First-principles data

According to DFT-PBE, CuF8Ir (space group Imm2) has a magnetic moment per atom of 0.20 μ_B/atom. According to DFT-PBE, CrO4V (space group Cmmm) (-3% [001] uniaxial strain) has a magnetic moment per atom of 0.50 μ_B/atom. At the DFT-PBE level, In12Mn7Tl2Zr9 (space group Fm-3m) shows a magnetic moment per atom of 0.27 μ_B/atom. According to DFT-HSE06, PbSe3V (space group Pm-3m) (remark: not the ground state; doubtful) has a magnetic moment per atom of 0.27 μ_B/atom. According to DFT-r2SCAN, CrLi3Ni4O8 (space group C2/m) has a magnetic moment per atom of 0.56 μ_B/atom. At the DFT-r2SCAN level, fcc Fe (space group Fm-3m) (remark: not the ground state) shows a magnetic moment per atom of 2.79 μ_B/atom. In experiments on Fe (fcc, Fm-3m), the saturation moment per atom is 2.5 μB (film, metastable fcc, epitaxial, high-spin, lattice constant 3.65 A). At the DFT-PBEsol level, CeIn5Rh (space group P4/mmm) (-2.4% biaxial strain parallel to (001)) shows a magnetic moment per atom of 0.11 μ_B/atom. At the DFT-r2SCAN level, Cr5Mn5Ni2O16 (space group Cm) shows a magnetic moment per atom of 1.47 μ_B/atom. At the DFT-PBE level, NaMnO2 (space group P-1) (+1% uniaxial strain along [001], other dimensions held) shows a magnetic moment per atom of 0.00 μ_B/atom. According to DFT-PBEsol, L12 AlNi3 has a magnetic moment per atom of 0.17 μ_B/atom. In experiments on it, the saturation moment per atom is 0.0575 μB (L12). At the DFT-PBE level, CuH2O4Si (space group Pm) shows a magnetic moment per atom of 0.12 μ_B/atom. According to DFT-PBEsol, a 2D sheet of Se2V (+0.5% in-plane biaxial strain) (remark: not the ground state; doubtful) has a magnetic moment per atom of 0.10 μ_B/atom.